Calculated properties

crystal  system  method  remark  result
non-crystalline SiO<sub>2</sub> with F, in reconstructed form  one impact of a neutral 35 eV Ar atom, incident along the normal, aimed at a point 0.1 Å from the highest atom, which is F, on a line that passes 0.10 Å from F 0.8 Å above the top and 1.02 Å from Si 0.4 Å below the top, slab at 0 K, depths below the host's highest atom, negative above it  r2SCAN molecular dynamics  the total energy wasn't well conserved; one trajectory, not a mean; a learned potential made the glass  kinetic energy of the impinging particle at a simulation time of 1 fs 35.00 eV; kinetic energy of the impinging particle at a simulation time of 6 fs 34.85 eV; kinetic energy of the impinging particle at a simulation time of 11 fs 32.74 eV; kinetic energy of the impinging particle at a simulation time of 16.6 fs 18.70 eV; kinetic energy of the impinging particle at a simulation time of 18 fs 13.84 eV; kinetic energy of the impinging particle at a simulation time of 30.6 fs 1.39 eV
adsorbate-free Pt(111)  one impact of a neutral 4 eV Xe atom, θ<sub>i</sub> = 45° from the normal, impact parameters b<sub>1</sub> = 0.89 Å and b<sub>2</sub> = 1.11 Å (both top-layer Pt), T<sub>s</sub> = 0 K, depth = 0 at the topmost host atom, negative above  r2SCAN molecular dynamics  one trajectory, not a mean  kinetic energy of the impinging particle at a simulation time of 148.4 fs 1.64 eV; kinetic energy of the impinging particle at a simulation time of 178.4 fs 1.83 eV; kinetic energy of the impinging particle at a simulation time of 214.4 fs 2.22 eV; kinetic energy of the impinging particle at a simulation time of 250.4 fs 2.31 eV; kinetic energy of the impinging particle at a simulation time of 322.4 fs 2.28 eV; kinetic energy of the impinging particle at a simulation time of 358.4 fs 2.24 eV
rearranged form of amorphous Al2O3 with F  one impact of a neutral 35 eV Ar atom, incident along the normal, aimed at a point 0.1 Å from the highest atom, which is F, on a line that passes 0.07 Å from F 1.3 Å above the top and 0.98 Å from Al at the top, slab at 0 K, depths below the host's highest atom, negative above it  r2SCAN molecular dynamics  one trajectory, not a mean; a learned potential made the glass  kinetic energy of the impinging particle at a simulation time of 51.5 fs 1.70 eV; kinetic energy of the impinging particle at a simulation time of 75.9 fs 0.96 eV; kinetic energy of the impinging particle at a simulation time of 149.3 fs 0.79 eV; kinetic energy of the impinging particle at a simulation time of 175.1 fs 1.28 eV; kinetic energy of the impinging particle at a simulation time of 199.8 fs 1.27 eV; kinetic energy of the impinging particle at a simulation time of 251.7 fs 1.25 eV
clean Si(100)-p(2×2) with buckled dimers  one impact of a neutral 12 eV H atom, normally incident, aimed 1.79 Å from a top-layer Si atom and 0.84 Å from one 1.4 Å deep, substrate temperature 0 K, depths relative to the highest substrate atom, negative above it  r2SCAN molecular dynamics  one trajectory, not a mean  kinetic energy of the impinging particle at a simulation time of 7.4 fs 9.49 eV; kinetic energy of the impinging particle at a simulation time of 8 fs 10.31 eV; kinetic energy of the impinging particle at a simulation time of 17.2 fs 11.95 eV; kinetic energy of the impinging particle at a simulation time of 26.5 fs 11.70 eV; kinetic energy of the impinging particle at a simulation time of 34.7 fs 10.91 eV; kinetic energy of the impinging particle at a simulation time of 44.3 fs 11.11 eV